Calculated properties

| Compound | Space group | Functional | Remark | Result |
|---|---|---|---|---|
| orthorhombic LiTi2N3 (001) | Immm, orthorhombic | the study of adsorption in HSE06 (starting from r2SCAN's structures) | at this coverage | DFT-HSE06 adsorption energy of atomic chlorine 0.88 eV |
| rhombohedral ZnAl (0001) | R-3m, rhombohedral | the study of adsorption in HSE06 (starting from r2SCAN's structures) | - | DFT-HSE06 adsorption energy of atomic chlorine -0.66 eV |
| orthorhombic Ni2SiP (001) | Pbca, orthorhombic | the study of adsorption in HSE06 (starting from r2SCAN's structures) | - | DFT-HSE06 adsorption energy of atomic chlorine -1.19 eV; OH adsorption energy (HSE06) -1.16 eV; ΔE_ads(Cl) − ΔE_ads(OH) (HSE06) -0.03 eV |
| orthorhombic Ti5Ge4 (010) | Pnma, orthorhombic | the study of adsorption in HSE06 (starting from r2SCAN's structures) | - | DFT-HSE06 adsorption energy of atomic chlorine -2.12 eV |